{"formula": "amorphous Si2N2O with 1.7 NH2, 3.4 OH and 3.4 NH per nm²", "case": "etch step (*NH)2(*O)Si(OH) + HF(g) + NH3(g) → (*NH)2SiF(OH) + *OH + NH3(g) (HF breaking the Si-O back bond, with NH3 as the proton's relay), at the Si that starts bonded to O at 1.62, O at 1.66, N at 1.70 and N at 1.73 Å, whose 1.66 Å bond breaks, 1.18 nm² cell", "xc": "HSE06-D3(BJ)//r2SCAN+rVV10", "remark": "one patch of a glass that a learned potential made; one site of one small amorphous model; the surface is metastable, as it has a lower form", "calculated gap of the thin slab with its surface states (before the step) [eV]": 5.19, "highest occupied level of the slab (before the step, relative to vacuum) [eV]": -6.25, "lowest unoccupied level of the slab (before the step, relative to vacuum) [eV]": -1.06}